Task: estimate the DFT (r2SCAN) result for tetragonal Fe-Co compound Fe4Co (space group I4/mmm).
Answer: modulus of elasticity in shear 93 GPa and tensile modulus 240 GPa

Task: estimate the hybrid DFT (HSE06) result for cubic bismuth trioxide (space group Fd-3m).
Answer: calculated Eg^dir 4.22 eV
Measurements on Bi2O3 (β, tetragonal, P-421c) find a band gap of 2.58 eV.

Q: What does rev-vdW-DF2 give for hexagonal molybdenum(IV) sulfide (space group P-62c)?
A: The ρ is 4.75 g/cc and the energy above the convex hull of competing phases is 13 meV/atom.
As measured, MoS2 (hexagonal, molybdenite, P63/mmc) has a density of 5.06 g/cm³ (288 K).

Task: estimate the hybrid DFT (HSE06) result for 10H-silicon carbide (space group P3m1).
Answer: calculated band gap Eg 2.9 eV
In the lab, SiC (4H, P63mc) shows a band gap of 3.2 eV (298 K).

Q: What does r²SCAN+rVV10 give for tetragonal Ta14W2Sb (tantalum tungsten antimonide) (space group I4/mmm)?
A: The ρ is 16.64 g/cc, the energy above the convex hull of competing phases is 79 meV/atom, the atomisation energy per atom is 8.03 eV/atom and the density of states at the Fermi level is 0.94 per eV per atom.

Task: estimate the DFT (r2SCAN) result for triclinic Al4BeMgCuLi3Se2S8 (space group P1).
Answer: V/N 20 Å³/atom

Task: estimate the DFT (r2SCAN) result for hexagonal NaTi2TaN4 (sodium titanium tantalum nitride) (space group P6_3/mmc) (no spin).
Answer: bulk modulus B 196 GPa

Task: estimate the r²SCAN+rVV10 result for Na2ScInS4 (space group P2/m).
Answer: calculated band gap Eg 1.8 eV

Q: What does r²SCAN+rVV10 give for Ca8LaPt6 (space group R-3)?
A: The elongation ratio of the Wulff shape is 1, the Wulff shape flatness is 1.24, the proportion of the equilibrium particle surface occupied by the dominant facet type is 29 %, the average surface energy of the equilibrium crystal shape is 0.87 J m-2, the nanoparticle formation energy (size 5 nm) is -0.685 eV/atom and the sphericity Ψ of the equilibrium particle shape is 0.92.

Q: What does hybrid DFT (HSE06) give for rhombohedral K2BiNbO6 (potassium bismuth niobium oxide) (space group R-3)?
A: The calculated Eg^dir is 3.29 eV and the calculated E_gap with SO coupling is 3.26 eV.

Q: What does DFT (r2SCAN) give for cubic Pd-Ti-In compound Pd2TiIn (space group Fm-3m)?
A: The ρ is 9.50 g/cc, the atomisation energy per atom is 4.43 eV/atom and the density of states at the Fermi level is 0.847 per eV per atom.

Task: estimate the DFT (r2SCAN) result for orthorhombic Y-Ni-In compound YNi4In (space group Cmmm).
Answer: formation energy from the elements -0.3 eV/atom

Task: estimate the DFT (r2SCAN) result for CsLi2I3 (space group Cmcm).
Answer: formation energy from the elements -1.5 eV/atom

Task: estimate the RPBE result for the (111) surface of PtCu6Ga (space group Fm-3m).
Answer: E_ads(H) from RPBE -0.22 eV

Task: estimate the DFT (r2SCAN) result for ZrW2B3 (space group Cmcm).
Answer: bulk modulus B 293 GPa

Q: What does DFT (r2SCAN) give for monoclinic CuSc7Zr8N16 (copper scandium zirconium nitride) (space group Cm)?
A: The surface energy of the most stable facet and termination in the N-rich limit is 1.86 J m-2.